Computed values

When Y3ScC2Se2 (space group P3m1) is calculated with r²SCAN, the per-atom electron population of the occupied Y(4d) states is 1.9, the per-atom electron population of the occupied Sc(3d) states is 1.6, the normalized first moment of the occupied Sc 3d projected density of states about the VBM is -2.28 eV, the per-atom electron population of the occupied C(2p) states is 3.5, the normalized first moment of the occupied C 2p projected density of states about the VBM is -1.33 eV and the per-atom electron population of the occupied Se(4p) states is 4.7.
We ran r²SCAN on Sm3Co6Sn5 (space group Immm) and found that its per-atom electron population of the occupied Sm(5d) states is 2.4, its occupied Sm 5d band centre relative to EF is -2.46 eV, its per-atom electron population of the occupied Co(3d) states is 7.8, its occupied Co 3d band centre relative to EF is -2.23 eV, its per-atom electron population of the occupied Sn(5s) states is 1.4 and its occupied Sn 5s band centre relative to EF is -7.89 eV.
When orthorhombic Na2UO2(BO3) (space group Cmcm, orthorhombic) is calculated with r2SCAN+U, the per-atom electron population of the occupied O(2p) states is 4.8 and the normalized first moment of the occupied O 2p projected density of states about the VBM is -3.80 eV.
We ran r²SCAN on Th2CoNi (space group P21/m) and found that its per-atom electron population of the occupied Th(6d) states is 3.0, its occupied Th 6d band centre relative to EF is -2.36 eV, its per-atom electron population of the occupied Th(5f) states is 0.6, its occupied Th 5f band centre relative to EF is -1.67 eV, its per-atom electron population of the occupied Co(3d) states is 7.9 and its occupied Co 3d band centre relative to EF is -1.76 eV.